{"compound": "InGaZnO4 in a low-density amorphous state at 5.53 g/cm³", "system": "Zn atom (neighbours O at 1.94, 1.98, 2.00, 2.20 and 2.27 Å; H at 1.79 Å; nearest metal Ga at 2.88 Å; 1.79 Å from the defect) at interstitial H (charge 0; as H on metal; nearest metals Zn at 1.8 Å, Zn at 1.8 Å, Zn at 2.8 Å, Ga at 3.1 Å and Ga at 3.1 Å)", "method": "HSE06 on r²SCAN geometries", "remark": "a learned potential made the glass; the structure isn't a minimum in HSE06; the isotropic part lacks core polarization; this form is never the stable one in HSE06", "contact hyperfine coupling to the Zn-67 nucleus [MHz]": -61.7, "smallest-magnitude principal component of the zinc-67 hyperfine interaction [MHz]": -48.9, "principal value of A(⁶⁷Zn) with the second-largest magnitude [MHz]": -57.4, "⁶⁷Zn hyperfine principal value (largest in magnitude) [MHz]": -78.9}
{"compound": "a-In–Ga–Zn–O with cation ratio In:Ga:Zn = 1:3:6", "system": "Zn atom (neighbours O at 1.97, 1.97, 1.99 and 2.08 Å; nearest metal Zn at 3.09 Å; 4.59 Å from the defect) at an O vacancy (charge +1; the missing O was bonded to 2 Ga and 2 Zn; nearest metals Ga at 1.9 Å, Zn at 2.4 Å, Zn at 2.4 Å, Ga at 2.7 Å and Ga at 3.5 Å)", "method": "HSE06 on r²SCAN geometries", "remark": "not checked against measurements; a learned potential made the glass; the isotropic part lacks core polarization; this form is never the stable one in HSE06", "contact hyperfine coupling to the Zn-67 nucleus [MHz]": 6.8, "smallest-magnitude principal component of the zinc-67 hyperfine interaction [MHz]": 6.2, "principal value of A(⁶⁷Zn) with the second-largest magnitude [MHz]": 6.5, "⁶⁷Zn hyperfine principal value (largest in magnitude) [MHz]": 7.6}
{"compound": "amorphous In-Ga-Zn oxide (In:Ga:Zn = 1:1:4)", "system": "Zn atom (neighbours O at 1.89, 1.95 and 1.99 Å; nearest metal Zn at 2.89 Å; 1.95 Å from the defect) at an O vacancy (charge +1; the missing O was bonded to 1 In and 3 Zn; nearest metals Zn at 1.7 Å, Zn at 1.9 Å, In at 2.1 Å, Zn at 2.5 Å and Ga at 3.6 Å)", "method": "r2SCAN", "remark": "not checked against measurements; a learned potential made the glass; it may ionize in a larger cell; the isotropic part lacks core polarization; this form is never the stable one in HSE06", "contact hyperfine coupling to the Zn-67 nucleus [MHz]": 86.0, "smallest-magnitude principal component of the zinc-67 hyperfine interaction [MHz]": 79.0, "principal value of A(⁶⁷Zn) with the second-largest magnitude [MHz]": 82.0, "⁶⁷Zn hyperfine principal value (largest in magnitude) [MHz]": 96.0}
{"compound": "a-GaZnO (Ga:Zn = 1:1)", "system": "Zn atom (neighbours O at 1.85, 1.97 and 1.97 Å; nearest metal Ga at 2.71 Å; 2.04 Å from the defect) at an O vacancy (charge +1; the missing O was bonded to 1 Ga and 2 Zn; nearest metals Ga at 1.7 Å, Zn at 2.0 Å, Zn at 2.1 Å, Zn at 2.9 Å and Zn at 3.8 Å)", "method": "LAK on r²SCAN geometries", "remark": "not checked against measurements; a learned potential made the glass; the isotropic part lacks core polarization; this form is never the stable one in HSE06", "contact hyperfine coupling to the Zn-67 nucleus [MHz]": 17.1, "smallest-magnitude principal component of the zinc-67 hyperfine interaction [MHz]": 11.3, "principal value of A(⁶⁷Zn) with the second-largest magnitude [MHz]": 14.6, "⁶⁷Zn hyperfine principal value (largest in magnitude) [MHz]": 25.5}
{"compound": "a-In–Ga–Zn–O with cation ratio In:Ga:Zn = 2:1:1", "system": "Zn atom (neighbours O at 1.92, 1.94 and 2.04 Å; nearest metal Ga at 2.62 Å; 4.61 Å from the defect) at an O vacancy holding one H (charge 0; as H on metal; the missing O was bonded to 3 In and 1 Ga; nearest metals In at 1.8 Å, In at 2.4 Å, Ga at 2.5 Å, In at 3.5 Å and In at 3.6 Å)", "method": "r2SCAN", "remark": "not checked against measurements; a learned potential made the glass; the isotropic part lacks core polarization; this form is never the stable one in HSE06", "contact hyperfine coupling to the Zn-67 nucleus [MHz]": 266, "smallest-magnitude principal component of the zinc-67 hyperfine interaction [MHz]": 251, "principal value of A(⁶⁷Zn) with the second-largest magnitude [MHz]": 255, "⁶⁷Zn hyperfine principal value (largest in magnitude) [MHz]": 292}
{"compound": "a-In–Ga–Zn–O with cation ratio In:Ga:Zn = 1:3:2", "system": "Zn atom (neighbours O at 1.97, 1.97 and 2.07 Å; nearest metal Ga at 2.79 Å; 1.37 Å from the defect) at an O vacancy (charge +1; the missing O was bonded to 1 Ga and 3 Zn; nearest metals Zn at 1.4 Å, Ga at 1.6 Å, Ga at 3.2 Å, Zn at 3.2 Å and Ga at 3.6 Å)", "method": "LAK on r²SCAN geometries", "remark": "not checked against measurements; a learned potential made the glass; the isotropic part lacks core polarization; this form is never the stable one in HSE06", "contact hyperfine coupling to the Zn-67 nucleus [MHz]": 330, "smallest-magnitude principal component of the zinc-67 hyperfine interaction [MHz]": 317, "principal value of A(⁶⁷Zn) with the second-largest magnitude [MHz]": 319, "⁶⁷Zn hyperfine principal value (largest in magnitude) [MHz]": 355}
{"compound": "amorphous Ga-Zn oxide (Ga:Zn = 1:5)", "system": "Zn atom (neighbours O at 1.92, 1.96, 1.97 and 2.06 Å; nearest metal Zn at 2.77 Å; 4.67 Å from the defect) at an O vacancy (charge +1; the missing O was bonded to 4 Zn; nearest metals Zn at 1.8 Å, Zn at 2.0 Å, Zn at 2.2 Å, Zn at 2.7 Å and Zn at 3.6 Å)", "method": "LAK on r²SCAN geometries", "remark": "not checked against measurements; a learned potential made the glass; the isotropic part lacks core polarization; this form is never the stable one in HSE06", "contact hyperfine coupling to the Zn-67 nucleus [MHz]": 8.2, "smallest-magnitude principal component of the zinc-67 hyperfine interaction [MHz]": 7.7, "principal value of A(⁶⁷Zn) with the second-largest magnitude [MHz]": 7.8, "⁶⁷Zn hyperfine principal value (largest in magnitude) [MHz]": 9.2}
{"compound": "amorphous In-Ga-Zn oxide (In:Ga:Zn = 1:2:1)", "system": "Zn atom (neighbours O at 1.87, 1.95 and 1.96 Å; nearest metal Ga at 2.98 Å; 1.88 Å from the defect) at an O vacancy (charge +1; the missing O was bonded to 2 Ga and 1 Zn; nearest metals Ga at 1.9 Å, Zn at 1.9 Å, Ga at 1.9 Å, Ga at 3.1 Å and Ga at 3.3 Å)", "method": "HSE06 on r²SCAN geometries", "remark": "not checked against measurements; a learned potential made the glass; the structure isn't a minimum in HSE06; the isotropic part lacks core polarization; this form is never the stable one in HSE06", "contact hyperfine coupling to the Zn-67 nucleus [MHz]": 38.3, "smallest-magnitude principal component of the zinc-67 hyperfine interaction [MHz]": 31.6, "principal value of A(⁶⁷Zn) with the second-largest magnitude [MHz]": 33.5, "⁶⁷Zn hyperfine principal value (largest in magnitude) [MHz]": 49.7}
{"compound": "a-In–Ga–Zn–O with cation ratio In:Ga:Zn = 3:1:2", "system": "Zn atom (neighbours O at 1.88, 1.98 and 2.04 Å; nearest metal In at 2.95 Å; 2.06 Å from the defect) at an O vacancy (charge +1; the missing O was bonded to 1 In, 1 Ga and 2 Zn; nearest metals Ga at 2.0 Å, Zn at 2.1 Å, Zn at 2.3 Å, In at 2.6 Å and Ga at 3.3 Å)", "method": "r2SCAN", "remark": "not checked against measurements; a learned potential made the glass; the isotropic part lacks core polarization; this form is never the stable one in HSE06", "contact hyperfine coupling to the Zn-67 nucleus [MHz]": 176, "smallest-magnitude principal component of the zinc-67 hyperfine interaction [MHz]": 168, "principal value of A(⁶⁷Zn) with the second-largest magnitude [MHz]": 170, "⁶⁷Zn hyperfine principal value (largest in magnitude) [MHz]": 189}
{"compound": "a-In–Ga–Zn–O with cation ratio In:Ga:Zn = 1:1:2", "system": "Zn atom (neighbours O at 1.93, 1.94, 1.97 and 2.33 Å; nearest metal Zn at 2.59 Å; 2.06 Å from the defect) at an O vacancy (charge +1; the missing O was bonded to 1 Ga and 3 Zn; nearest metals Ga at 1.8 Å, Zn at 2.1 Å, Zn at 2.2 Å, Zn at 2.2 Å and In at 2.9 Å)", "method": "r2SCAN", "remark": "not checked against measurements; a learned potential made the glass; it may ionize in a larger cell; the isotropic part lacks core polarization; this form is never the stable one in HSE06", "contact hyperfine coupling to the Zn-67 nucleus [MHz]": 47.4, "smallest-magnitude principal component of the zinc-67 hyperfine interaction [MHz]": 44.4, "principal value of A(⁶⁷Zn) with the second-largest magnitude [MHz]": 44.9, "⁶⁷Zn hyperfine principal value (largest in magnitude) [MHz]": 52.8}
{"compound": "amorphous In-Zn oxide (In:Zn = 1:2)", "system": "Zn atom (neighbours O at 1.90, 1.92 and 1.95 Å; H at 1.78 Å; nearest metal Zn at 2.76 Å; 1.78 Å from the defect) at interstitial H (charge 0; as H on metal; nearest metals Zn at 1.7 Å, Zn at 1.8 Å, In at 2.8 Å, Zn at 2.9 Å and Zn at 3.3 Å)", "method": "r2SCAN", "remark": "a learned potential made the glass; the structure isn't a minimum in HSE06; the isotropic part lacks core polarization; this form is never the stable one in HSE06", "contact hyperfine coupling to the Zn-67 nucleus [MHz]": -29.4, "smallest-magnitude principal component of the zinc-67 hyperfine interaction [MHz]": -18.0, "principal value of A(⁶⁷Zn) with the second-largest magnitude [MHz]": -29.4, "⁶⁷Zn hyperfine principal value (largest in magnitude) [MHz]": -40.7}
{"compound": "a-GaZnO (Ga:Zn = 1:2)", "system": "Zn atom (neighbours O at 1.92, 1.92, 2.02 and 2.32 Å; nearest metal Ga at 2.87 Å; 2.09 Å from the defect) at an O vacancy (charge +1; the missing O was bonded to 4 Zn; nearest metals Zn at 1.7 Å, Zn at 2.1 Å, Zn at 2.1 Å, Zn at 2.6 Å and Zn at 3.2 Å)", "method": "r2SCAN", "remark": "not checked against measurements; a learned potential made the glass; the isotropic part lacks core polarization; this form is never the stable one in HSE06", "contact hyperfine coupling to the Zn-67 nucleus [MHz]": 10.3, "smallest-magnitude principal component of the zinc-67 hyperfine interaction [MHz]": 4.6, "principal value of A(⁶⁷Zn) with the second-largest magnitude [MHz]": 10.2, "⁶⁷Zn hyperfine principal value (largest in magnitude) [MHz]": 16.0}